First-principles data

ωB97M-V//ωB97X-D3(BJ) run on gas-phase ion-pair formation e⁻ + MoO2(NMe2) → MoO2⁻ + NMe2⁺ (rearranged) + e⁻ (remark: not checked against measurements) finished: 0 K thermochemical threshold energy = 7.49 eV
PBE0-D3(BJ) on r2SCAN+rVV10 geometries run on GeSe2 glass, one H2O molecule, at one cell's bottleneck, in a ring of 10 Ge and 10 Se atoms, centred 2.46 Å from the nearest atom of the undisturbed glass, closest contact H to Se 2.33 Å (remark: not checked against measurements; a learned potential made the glass; one of the path's saddles is unconfirmed, so the barrier may be too low) finished: permeation barrier (highest point on the lowest-barrier path through the glass, relative to the free gas) = -0.06 eV, migration energy E_m (deepest site to the peak of the lowest-barrier path across the glass) = 0.57 eV
detailed balance with unit sticking on RPBE//rev-vdW-DF2 run on NHNH adsorbed on the Ir(100) surface (remark: the same calculation in rev-vdW-DF2 missed its lab check on binding energies) finished: log10 of the desorption rate constant in s⁻¹ at 200 °C = -5.1, log10 of the desorption rate constant in s⁻¹ at 300 °C = -1.1, log10 of the desorption rate constant in s⁻¹ at 400 °C = 1.7
DD-PBE0 on HSE06 geometries run on monoclinic ZrO2, N_O-N_O complex, charge +2, spin 1, on the O site with 3 Zr at a mean 2.09 Å and the O site with 3 Zr at a mean 2.09 Å, about C1 symmetry, nucleus: O with 3 Zr at 2.04 to 2.14 Å, 3.29 Å from the atom with the most spin (remark: the ground state is unsure) finished: isotropic hyperfine parameter a for ¹⁷O = -3.44 MHz, A_dip(¹⁷O) (A∥ = A_iso + 2A_dip) = -1.96 MHz, ¹⁷O C_Q = -0.65 MHz, Voronoi atomic spin population ρ = 0.022 electrons